Simulation summary

PET-OMAD-S (machine-learned potential) gives SrAg2Pd (Cmcm) a ΔE_f of -0.28 eV/atom.
PET-OMAD-S (machine-learned potential) predicts that hexagonal Sc2Cu4Al3Ga3 (P6/mmm, No. 191) ((2,2) superlattice) has a ΔE_f of -0.34 eV/atom.
r2SCAN gives orthorhombic HfMn2AsP (Pmmn, No. 59) ((2,2) superlattice) a ΔE_f of -0.41 eV/atom.
MACE-MPA-0+D3(BJ) (machine-learned potential) gives monoclinic ZrSnSi2O8 (P2/c, No. 13) ((2,2) superlattice) a ΔE_f of -2.79 eV/atom.
SOGGA predicts that Ca6SnGeO2 (P4/mmm) (1 + 1 superlattice) has a ΔE_f of -1.63 eV/atom.
PBEsol predicts that hexagonal YRu3Ni2 (P6/mmm, No. 191) has a ΔE_f of -0.08 eV/atom.
PBEsol predicts that tetragonal MgZnC (P4/mmm, No. 123) ((4,4) superlattice) has a ΔE_f of 0.47 eV/atom.
AM05 predicts that trigonal Pd2CuNiIn4Bi2 (P3m1, No. 156) ((2,2) superlattice) (remark: doubtful: it includes the strain energy of another functional's geometry) has a ΔE_f of -0.14 eV/atom.
LDA gives tetragonal RuWO4 (P-421m, No. 113) ((2,2) superlattice) (remark: doubtful: it includes the strain energy of another functional's geometry) a ΔE_f of -1.98 eV/atom.
r2SCAN gives rhombohedral Ti2Fe3As2 (R3m, No. 160) a ΔE_f of -0.40 eV/atom.
PET-OMat-S (machine-learned potential) gives triclinic Ir2Sn2SeS (P-1, No. 2) ((4,4) superlattice) a ΔE_f of -0.40 eV/atom.
r2SCAN gives tetragonal Pd4AgAuSn2 (P4/nmm, No. 129) ((2,2) superlattice) a ΔE_f of -0.37 eV/atom.
LDA gives cubic CrCu3 (Pm-3m, No. 221) (remark: not the ground state; doubtful: it includes the strain energy of another functional's geometry) a ΔE_f of 0.37 eV/atom.
PBEsol predicts that trigonal Sr2AgHgBi2 (P3m1, No. 156) ((1,1) superlattice) has a ΔE_f of -0.59 eV/atom.
PET-OMat-S (machine-learned potential) gives orthorhombic Nb2Ti2MoWCo2 (Pma2, No. 28) ((2,2) superlattice) a ΔE_f of -0.12 eV/atom.
PBEsol predicts that tetragonal PtAuNiGa (P4/nmm, No. 129) ((1,1) superlattice) has a ΔE_f of -0.28 eV/atom.
PET-OMat-S (machine-learned potential) gives tetragonal Sr2Au3Al4As (P-4m2, No. 115) a ΔE_f of -0.62 eV/atom.
r2SCAN gives monoclinic IrFe2Co2Ni (P21, No. 4) ((2,2) superlattice) (remark: doubtful: it includes the strain energy of another functional's geometry) a ΔE_f of 0.00 eV/atom.
LDA gives Hf2GaC (R3m) (remark: doubtful: it includes the strain energy of another functional's geometry) a ΔE_f of -0.78 eV/atom.
r2SCAN+SOC gives TiNbIr2SiGe (P-6m2) (2 + 2 superlattice) (remark: doubtful: the cell's symmetry or starting geometry may have kept it from a lower structure) a ΔE_f of -0.76 eV/atom.
WC gives tetragonal ZrNi2SiGe (I4mm, No. 107) ((1,1) superlattice) (remark: doubtful: it includes the strain energy of another functional's geometry) a ΔE_f of -0.75 eV/atom.
r2SCAN-L predicts that tetragonal HfNiAuSi2 (I-4m2, No. 119) (remark: doubtful: it includes the strain energy of another functional's geometry) has a ΔE_f of -0.31 eV/atom.
PBEsol predicts that FeCo4Pd3 (I4/mmm) (remark: doubtful) has a ΔE_f of 0.07 eV/atom.
PET-OMat-S (machine-learned potential) gives orthorhombic WFe3 (Cmcm, No. 63) a ΔE_f of 0.05 eV/atom.